{"compound": "HfNb₃O₈", "space_group": "No. 166", "method": "r²SCAN", "density of states within about 0.4 eV of the Fermi level [states/eV per atom]": 0.802}
{"compound": "TiCr₂Ag₉", "space_group": "No. 123", "method": "r²SCAN", "density of states within about 0.4 eV of the Fermi level [states/eV per atom]": 0.476, "spin polarisation near the Fermi level [%]": 18.02, "shear modulus (Hill average) [GPa]": 24.04, "Young's modulus (Hill average) [GPa]": 66.73, "elastic constant C11 [GPa]": 112.8, "elastic constant C12 [GPa]": 93.08}
{"compound": "V₆Cr₂Mo₃In", "space_group": "No. 71", "system": "at 12 GPa", "method": "HSE06", "density of states within about 0.4 eV of the Fermi level [states/eV per atom]": 0.529}
{"compound": "MgNi2Te3", "space_group": "P6322", "system": "-0.8% biaxial strain in the (0001) plane", "method": "PBEsol+SOC", "density of states within about 0.4 eV of the Fermi level [states/eV per atom]": 0.593, "energy relative to the unstrained cell [meV/atom]": 0.986, "mean in-plane stress, positive in tension [GPa]": -0.920}
{"compound": "ZrScTi₂Ni₈In₄", "space_group": "No. 139", "system": "on the lattice of ZrScTi2Ni8Al4", "method": "PBEsol", "density of states within about 0.4 eV of the Fermi level [states/eV per atom]": 0.666}
{"compound": "MnFe₁₅", "space_group": "No. 221", "method": "PBEsol", "density of states within about 0.4 eV of the Fermi level [states/eV per atom]": 0.983, "spin polarisation near the Fermi level [%]": 38.52, "largest spin moment on one atom [μB]": 2.381}
{"compound": "ZnTi2O4", "space_group": "Fd-3m", "system": "-2% biaxial strain in the (111) plane", "method": "GFN1-xTB (tight binding)", "density of states within about 0.4 eV of the Fermi level [states/eV per atom]": 1.237, "energy relative to the unstrained cell [meV/atom]": 3.678, "mean in-plane stress, positive in tension [GPa]": -3.312}
{"compound": "Ni₅Sn", "space_group": "No. 155", "system": "no spin", "method": "r²SCAN", "density of states within about 0.4 eV of the Fermi level [states/eV per atom]": 1.448}
{"compound": "copper germanate", "space_group": "No. 14", "system": "+3% biaxial strain in the (001) plane", "method": "BEEF-vdW", "density of states within about 0.4 eV of the Fermi level [states/eV per atom]": 0.489}
{"compound": "Mg₄La₄BiP₃O₂", "space_group": "No. 38", "method": "optB86b-vdW", "density of states within about 0.4 eV of the Fermi level [states/eV per atom]": 0.484}
{"compound": "InSbTe4", "space_group": "P-1", "method": "PBEsol", "density of states within about 0.4 eV of the Fermi level [states/eV per atom]": 0.577}
{"compound": "Ga₆AlAsSb₆", "space_group": "No. 160", "system": "+1% biaxial strain in the (0001) plane", "method": "r²SCAN", "density of states within about 0.4 eV of the Fermi level [states/eV per atom]": 0.049, "energy relative to the unstrained cell [meV/atom]": 2.048, "mean in-plane stress, positive in tension [GPa]": 1.218}
{"compound": "La₂Cu₂O₅", "space_group": "No. 84", "method": "HSE06", "density of states within about 0.4 eV of the Fermi level [states/eV per atom]": 0.261}
{"compound": "ZrTi₆Sn₄", "space_group": "No. 166", "system": "+2% biaxial strain in the (0001) plane, other dimensions held", "method": "LDA", "density of states within about 0.4 eV of the Fermi level [states/eV per atom]": 1.137}
{"compound": "TaNbS₄", "space_group": "No. 7", "method": "vdW-DF-cx", "remark": "doubtful: the cells may differ in a second way, such as a distortion that only some of them made, so their differences needn't come from the stated change", "density of states within about 0.4 eV of the Fermi level [states/eV per atom]": 0.676}
{"compound": "Ni₈Al₂P", "space_group": "No. 71", "method": "PBEsol", "density of states within about 0.4 eV of the Fermi level [states/eV per atom]": 0.728}
{"compound": "Sr₄TiCoO₈", "space_group": "No. 65", "system": "at 12 GPa", "method": "PBEsol", "density of states within about 0.4 eV of the Fermi level [states/eV per atom]": 0.320, "spin polarisation near the Fermi level [%]": -69.50, "largest spin moment on one atom [μB]": 0.677}
{"compound": "nickel monophosphide", "space_group": "No. 63", "method": "optB88-vdW", "density of states within about 0.4 eV of the Fermi level [states/eV per atom]": 0.470}
{"compound": "Ag3BiSe4", "space_group": "Pmm2", "method": "PBEsol", "density of states within about 0.4 eV of the Fermi level [states/eV per atom]": 0.638, "energy relative to the I-42m order [meV/atom]": 33.86}
{"compound": "YLu2Sc3Pd6", "space_group": "Immm", "system": "+1% uniaxial strain along [001]", "method": "PBEsol", "density of states within about 0.4 eV of the Fermi level [states/eV per atom]": 0.662, "energy relative to the unstrained cell [meV/atom]": 0.629, "uniaxial stress, positive in tension [GPa]": 1.063}
{"compound": "Ba₄NiAgO₈", "space_group": "No. 65", "system": "+2% uniaxial strain along [100], other dimensions held", "method": "PBEsol", "density of states within about 0.4 eV of the Fermi level [states/eV per atom]": 0.770, "spin polarisation near the Fermi level [%]": -20.16, "largest spin moment on one atom [μB]": 0.297, "energy relative to the unstrained cell [meV/atom]": 2.660, "uniaxial stress, positive in tension [GPa]": 3.173}
{"compound": "copper vanadium selenide", "space_group": "No. 44", "method": "r²SCAN-L", "density of states within about 0.4 eV of the Fermi level [states/eV per atom]": 0.464}
{"compound": "NbMo₃Se₆Te₂", "space_group": "No. 8", "method": "r²SCAN+D3(BJ)", "density of states within about 0.4 eV of the Fermi level [states/eV per atom]": 0.305}
{"compound": "Y₂Ag₂MgGa₂", "space_group": "No. 1", "system": "Cm order", "method": "HSE03+SOC", "density of states within about 0.4 eV of the Fermi level [states/eV per atom]": 0.499}